compound & symmetry & theory & D(E$_F$) [per eV per atom] \\
\hline
Al$_7$Ba$_2$Si & No. 115 & r2SCAN & 0.21 \\
ZrHfSi$_2$ & No. 11 & r2SCAN & 0.21 \\
Cu$_3$Pd$_9$B$_5$ & No. 189 & r2SCAN & 0.24 \\
ZnY$_3$C & No. 221 & r2SCAN & 0.47 \\
Pd$_5$NiSc$_6$ & No. 71 & r2SCAN & 0.60 \\
Cu$_4$Mg$_4$La$_3$ & No. 71 & r2SCAN & 0.73 \\
Co$_9$WTa$_2$ & No. 123 & r2SCAN & 0.47 \\
GaAg$_2$La$_2$ & No. 12 & r2SCAN & 0.87 \\
Zn$_{12}$Lu & No. 139 & r2SCAN & 0.18 \\
ZnSc$_3$O & No. 12 & r2SCAN & 0.47 \\
antiperovskite SnFe$_3$C & - & r2SCAN & 0.42 \\
AlCu$_3$Y$_2$Ge$_4$ & No. 115 & r2SCAN & 0.11 \\
Ni$_6$HfSc$_5$ & No. 71 & r2SCAN & 0.73 \\
PaSc$_3$Na$_4$Se$_8$ & No. 166 & r2SCAN & 0.52 \\
Pd$_4$Zr$_3$Sc & No. 139 & r2SCAN & 0.82 \\
MnTa$_4$Si & No. 124 & r2SCAN & 0.79 \\